Formula	Symmetry	Method	Remark	Mixing energy relative to Ga2AlSb3 and In2AlSb3 in the Cm structure [meV per atom]
indium gallium aluminum antimonide In3GaAl2Sb6	Cm, no. 8	HSE06	doubtful: it includes the strain energy of another functional's geometry	-0.081